First-principles data

Q: What does r2SCAN meta-GGA give for Pb$_{3}$GeO$_{5}$ (P2$_{1}$) (remark: signs depend on the cell's orientation)?
A: The piezoelectric stress coefficient (e34) is -0.22 C/m² and the piezoelectric stress coefficient (e36) is 0.13 C/m².

Task: estimate the r2SCAN+rVV10 result for orthorhombic Ba2MnScTe5 (#36) (at T = 300 K).
Answer: frequency below which heat is carried (50%) 28 cm-1 and frequency below which heat is carried (90%) 79 cm-1

Q: What does r2SCAN meta-GGA give for Ba$_{3}$GaAlGe$_{2}$ (Imm2)?
A: The phonon energy below which half of the resistivity at 77 K lies is 11 meV.

Task: estimate the r2SCAN meta-GGA result for YScO$_{2}$Se (P2$_{1}$/m) (at a temperature of 600 K).
Answer: lattice thermal conductivity 3.8 W/(m K), isotopically pure lattice thermal conductivity 3.8 W/(m K), lattice thermal conductivity in 100 nm grains 3.0 W/(m K), lattice thermal diffusivity 1.7 mm²/s, isochoric heat capacity 2.29 MJ/(m³ K) and heat capacity weighted anharmonic linewidth percent of frequency 3.5

Q: What does r2SCAN meta-GGA give for K2NaAlF6 (Fm-3m)?
A: The mean on site force constant (K) is 40 N/m, the mean on site force constant (Na) is 82 N/m, the mean on site force constant (Al) is 404 N/m and the mean on site force constant (F) is 124 N/m.

Q: What does r2SCAN+rVV10 give for RbGdS$_{2}$ (R-3m) (at a temperature of 600 K)?
A: The frequency below which heat is carried (50%) is 54 cm-1 and the frequency below which heat is carried (90%) is 104 cm-1.

Task: estimate the r2SCAN meta-GGA result for 2H delafossite AuAlO$_{2}$ (at a temperature of 300 K).
Answer: lattice thermal conductivity within one 100 nm grain (a) 27 W/(m K), lattice thermal conductivity within one 100 nm grain (b) 27 W/(m K) and lattice thermal conductivity within one 100 nm grain (c) 14 W/(m K)

Task: estimate the r2SCAN meta-GGA result for Hg2CdZnS4 (I-42m).
Answer: percent change of axes for 1 percent of volume (a) 0.32 and percent change of axes for 1 percent of volume (c) 0.35